formula  system  functional  remark  formal-charge ionic polarization [μC/cm²]
Zr-doped SrTiO$_3$ perovskite (2 Zr replacing Ti per 8 f.u.)  unstressed Cc phase, one quasi-random configuration, a ≤ b ≤ c in the pseudocubic frame  r²SCAN+rVV10  not checked against measurements; the cell is polar, so this may be a frozen ferroelectric's response; omits the quantum motion that keeps real SrTiO3 non-polar; includes local shifts around the defects  15.2
rutile TiO2  (101) film at +0.5% biaxial strain, space group P21/c, the ideal rutile cell's axes  LDA  not checked against measurements; undoped rutile TiO2 comes out much too soft  0.0
a (001) superlattice of perovskite SrTiO3 and SrSnO3  1 and 1 cation planes in turn, stress-free, space group P1, pseudocubic axes a ≤ b  r²SCAN+rVV10  not checked against measurements; functionals disagree on how polar it is; the cell is polar, so this may be a frozen ferroelectric's response; its symmetry isn't settled; omits the quantum motion that keeps real SrTiO3 non-polar  7.1
rutile TiO2 with 2 Y for Ti and 2 interstitial Li in 8 formula units  lowest arrangement found, stress-free, space group Ima2, the ideal rutile cell's axes a ≤ b  PBEsol  not checked against measurements; functionals disagree on how polar it is; the cell is polar, so this may be a frozen ferroelectric's response; undoped rutile TiO2 comes out much too soft; includes local shifts around the defects  21.1
Hf-doped SrTiO$_3$ perovskite (1 Hf replacing Ti per 4 f.u.)  film orientation: (001), biaxial strain: +3%, SG: P2, axes: pseudocubic, a ≤ b  LDA  not checked against measurements; for one orientation of the dopants; the cell is polar, so this may be a frozen ferroelectric's response; its symmetry isn't settled; omits the quantum motion that keeps real SrTiO3 non-polar; includes local shifts around the defects  25.2
SrTiO$_3$ (perovskite)  (111) film clamped to the lattice of SrMoO3, space group P1, pseudocubic axes a ≤ b ≤ c  LDA  not checked against measurements; functionals give different space groups; the cell is polar, so this may be a frozen ferroelectric's response; omits the quantum motion that keeps real SrTiO3 non-polar  12.3
perovskite SrTiO3 with 1 Ti vacancy and 2 O vacancies in 4 formula units  lowest arrangement found, stress-free, space group P1, pseudocubic axes a ≤ b ≤ c  PBEsol  not checked against measurements; functionals disagree on whether it's polar; the cell is polar, so this may be a frozen ferroelectric's response; omits the quantum motion that keeps real SrTiO3 non-polar; includes local shifts around the defects  16.8
Ca$_3$Ti$_2$O$_7$ (Ruddlesden-Popper)  (001) film at 0% biaxial strain, space group Cmc21, the ideal Ruddlesden-Popper cell's axes a ≤ b  r²SCAN+rVV10  not checked against measurements; the cell is polar, so this may be a frozen ferroelectric's response  10.5
SrHfO$_3$ (perovskite, 8 f.u.) with Al-for-Hf substitution (×1) and interstitial H (×1)  stress-free P1 cell, most stable ordering found, pseudocubic frame with a ≤ b ≤ c  LDA  not checked against measurements; the cell is polar, so this may be a frozen ferroelectric's response; includes local shifts around the defects  2.8
Ba-doped SrTiO$_3$ perovskite (3 Ba replacing Sr per 4 f.u.)  lowest arrangement found, (110) film at 0% biaxial strain, space group Pm, pseudocubic axes a ≤ b  r²SCAN+rVV10  not checked against measurements; for one orientation of the dopants; the cell is polar, so this may be a frozen ferroelectric's response; omits the quantum motion that keeps real SrTiO3 non-polar; includes local shifts around the defects  21.4
a (110) superlattice of perovskite SrTiO3 and BaZrO3  1 and 1 cation planes in turn, stress-free, space group Fmm2, pseudocubic axes a ≤ b  LDA  not checked against measurements; the cell is polar, so this may be a frozen ferroelectric's response; omits the quantum motion that keeps real SrTiO3 non-polar  22.9
Sr$_2$TiO$_4$ (Ruddlesden-Popper)  (001) film clamped to the lattice of SrMoO3, space group Fmm2, the ideal Ruddlesden-Popper cell's axes a ≤ b  PBEsol  not checked against measurements; functionals disagree on how polar it is; the cell is polar, so this may be a frozen ferroelectric's response; its symmetry isn't settled  7.9
perovskite SrTiO$_3$ supercell of 8 formula units with 1 Ti replaced by Ga and another 1 by Nb  stress-free P1 cell, most stable ordering found, pseudocubic frame with a ≤ b ≤ c  LDA  not checked against measurements; the cell is polar, so this may be a frozen ferroelectric's response; omits the quantum motion that keeps real SrTiO3 non-polar; includes local shifts around the defects  4.0
perovskite (SrTiO$_3$)_8 cell with Y occupying 2 of the Sr positions and 1 more left vacant  lowest arrangement found, stress-free, space group Pmm2, pseudocubic axes a ≤ b ≤ c  LDA  not checked against measurements; the cell is polar, so this may be a frozen ferroelectric's response; omits the quantum motion that keeps real SrTiO3 non-polar; includes local shifts around the defects  37.8
BaTiO$_3$ (perovskite)  (110)-oriented film under -2% biaxial strain, Amm2 phase, pseudocubic axes with a ≤ b  r²SCAN+rVV10  not checked against measurements; the cell is polar, so this may be a frozen ferroelectric's response  20.8
Hf-doped BaTiO$_3$ perovskite (2 Hf replacing Ti per 8 f.u.)  single SQS, zero stress, space group Cm, pseudocubic a ≤ b ≤ c  LDA  not checked against measurements; the cell is polar, so this may be a frozen ferroelectric's response; includes local shifts around the defects  18.7
perovskite SrTiO$_3$ with 2 substitutional Nb_Ti and 1 V_Sr in 4 formula units  stress-free C2 cell, most stable ordering found, pseudocubic frame with a ≤ b ≤ c  LDA  not checked against measurements; the cell is polar, so this may be a frozen ferroelectric's response; omits the quantum motion that keeps real SrTiO3 non-polar; includes local shifts around the defects  10.1
perovskite BaTiO3 with 3 Ca for Ba in 8 formula units  one quasi-random cell, stress-free, space group Pmm2, pseudocubic axes a ≤ b ≤ c  PBEsol  not checked against measurements; the perovskite cell's tilts and polarity may come from its cation order; the cell is polar, so this may be a frozen ferroelectric's response; includes local shifts around the defects  35.8
CaTiO$_3$ (perovskite)  (110) film at +2% biaxial strain, space group Pna21, pseudocubic axes a ≤ b  LDA  not checked against measurements; the cell is polar, so this may be a frozen ferroelectric's response  11.6
perovskite SrTiO$_3$ supercell of 8 formula units with 1 Sr replaced by La and another 1 by Li  lowest arrangement found, stress-free, space group Amm2, pseudocubic axes a ≤ b ≤ c  PBEsol  not checked against measurements; the cell is polar, so this may be a frozen ferroelectric's response; omits the quantum motion that keeps real SrTiO3 non-polar; includes local shifts around the defects  23.8
SrTiO$_3$ perovskite with 2 H_i and 1 V_Sr per 8 f.u.  lowest-energy ordering sampled, stress-free Pm structure, pseudocubic axes labeled so that a ≤ b ≤ c  LDA  not checked against measurements; the cell is polar, so this may be a frozen ferroelectric's response; omits the quantum motion that keeps real SrTiO3 non-polar; includes local shifts around the defects  17.9
rutile TiO$_2$ supercell (8 formula units) containing 1 oxygen vacancy and 1 Zn substituting for Ti  lowest-energy configuration found, relaxed to zero stress, space group Cm, parent rutile axes with a ≤ b  r²SCAN+rVV10  not checked against measurements; the cell is polar, so this may be a frozen ferroelectric's response; undoped rutile TiO2 comes out much too soft; includes local shifts around the defects  16.3
PbTiO$_3$ (perovskite)  (001) layer biaxially strained by -2%, P4mm space group, pseudocubic a axis no longer than b  LDA  not checked against measurements; the cell is polar, so this may be a frozen ferroelectric's response  53.9
(Sb, N) co-doped rutile TiO$_2$ with 1 Sb replacing Ti and 1 N replacing O in 8 formula units  most stable configuration found, fully relaxed cell, orthorhombic Imm2, parent rutile axes with a ≤ b  PBEsol  not checked against measurements; functionals disagree on how polar it is; the cell is polar, so this may be a frozen ferroelectric's response; undoped rutile TiO2 comes out much too soft; includes local shifts around the defects  3.4